Calculated properties

RPBE gives the (10-10) surface of AuCuSn2 [P-3m1] (11.0 Å film) a surface energy of 0.6 J/m². r2SCAN gives the (10-10) surface of VMoN2 [P63/mmc] (4.8 Å film) (remark: doubtful: it includes the strain energy of another functional's geometry) a surface energy of 2.6 J/m². PBEsol predicts that the (100) GaAl3N4 surface [Pmn21] (t_film = 7.8 Å) has a surface energy of 2.3 J/m². PET-OMat-S (machine-learned potential) predicts that the (100) ZrTiSi2 surface [Pmn21] (t_film = 9.3 Å) has a surface energy of 1.8 J/m². PBE predicts that the (010) ScTiN2 surface [Pmmn] (t_film = 8.8 Å) has a surface energy of 1.1 J/m². rSCAN gives the (110) NaLiSiH6 surface [F-43m] (t_film = 7.5 Å) (remark: doubtful: it includes the strain energy of another functional's geometry) a surface energy of 0.4 J/m². r2SCAN predicts that the (11-20) θ-tantalum(III) nitride surface [P-6m2] (t_film = 8.9 Å) has a surface energy of 3.5 J/m². PBE gives the (11-20) SnSiC2 surface [P3m1] (t_film = 6.7 Å) a surface energy of 1.6 J/m². PET-OMat-S (machine-learned potential) gives the (010) Ti2HfCN2 surface [Imm2] (t_film = 4.3 Å) a surface energy of 1.4 J/m². r2SCAN predicts that the (001) surface plane of S (elemental sulfur) [Cmmm] (t_film = 12.9 Å) (remark: doubtful: it includes the strain energy of another functional's geometry) has a surface energy of 0.1 J/m². PBE+D3 gives the (100) Ga3PAs2 surface [Imm2] (t_film = 8.0 Å) (remark: doubtful: it includes the strain energy of another functional's geometry) a surface energy of 0.8 J/m². PET-OMat-S (machine-learned potential) predicts that the (010) β-sodium aluminum dioxide surface (t_film = 10.6 Å) has a surface energy of 1.4 J/m². PBE gives the (001) scheelite lanthanum orthoniobate surface (t_film = 8.8 Å) a surface energy of 0.6 J/m². rigid-ion Morse (force field) predicts that the (100) surface of tetragonal SrTiO3 [I4/mcm] (5.6 Å film) (remark: doubtful) has a surface energy of 1.4 J/m². PET-MAD-S 1.6 (machine-learned potential) gives the (001) ε-dititanium nitride surface (t_film = 6.0 Å) a surface energy of 2.9 J/m². MEAM (force field) gives the (0001) surface of hcp Ni [P63/mmc] (18.1 Å film) a surface energy of 1.5 J/m². As measured, Ni (Fm-3m) has a mean surface energy of 1.82 J/m². PBE predicts that the (010) surface of K2BiSbTe4 [C2/m] (11.2 Å film) (remark: doubtful: it includes the strain energy of another functional's geometry) has a surface energy of 0.4 J/m². PBE predicts that the (11-20) ZnHfO3 surface [R3c] (t_film = 7.9 Å) (remark: doubtful: it includes the strain energy of another functional's geometry) has a surface energy of 1.3 J/m². PBE+U gives the (0001) 1T-Li2MnO2 surface (t_film = 20.9 Å) (remark: doubtful: it includes the strain energy of another functional's geometry) a surface energy of 0.4 J/m². MEAM (force field) gives the (001) surface of Cu [Fm-3m] (10.7 Å film) a surface energy of 1.4 J/m². As measured, Cu (Fm-3m) has a mean surface energy of 1.73 J/m². PBEsol predicts that the (100) Ga4AlP5 surface [Imm2] (t_film = 5.8 Å) (remark: doubtful: it includes the strain energy of another functional's geometry) has a surface energy of 1.0 J/m². AM05 gives the (001) WMo surface [P21/m] (t_film = 15.6 Å) (remark: doubtful: it includes the strain energy of another functional's geometry) a surface energy of 3.5 J/m². revPBE predicts that the (001) pyrite-type iridium(IV) oxide surface (t_film = 12.2 Å) (remark: doubtful: it includes the strain energy of another functional's geometry) has a surface energy of 1.5 J/m². PBEsol predicts that the (010) Ta5NbC3N3 surface [Amm2] (t_film = 9.1 Å) has a surface energy of 3.6 J/m². PET-MAD-S 1.6 (machine-learned potential) predicts that the (010) TaIrSi surface [Pnma] (t_film = 7.6 Å) has a surface energy of 2.9 J/m². PET-OMat-S (machine-learned potential) gives the (110) surface of CoAu [P4/mmm] (9.8 Å film) a surface energy of 1.3 J/m². PBE gives the (010) Al4PAs3 surface [Cm] (t_film = 8.0 Å) a surface energy of 0.7 J/m². MACE-MPA-0 (machine-learned potential) predicts that the (11-20) TiP-type zirconium monoarsenide surface (t_film = 9.5 Å) has a surface energy of 1.3 J/m². TPSS gives the (010) MgZn3S3Se surface [Cm] (t_film = 3.9 Å) (remark: doubtful: it includes the strain energy of another functional's geometry) a surface energy of 0.3 J/m². PBE predicts that the (11-20) GeSiC surface [P3m1] (t_film = 9.9 Å) (remark: doubtful: it includes the strain energy of another functional's geometry) has a surface energy of 0.8 J/m². PET-MAD-S 1.6 (machine-learned potential) gives the (001) rocksalt calcium monoselenide surface (t_film = 11.8 Å) a surface energy of 0.4 J/m². PBEsol gives the (0001) beta-trisilicon tetranitride surface (t_film = 5.8 Å) a surface energy of 2.8 J/m². In experiments on Si3N4 (phase not stated), the mean surface energy is 1.8 J/m² (powder, clean, not oxidised).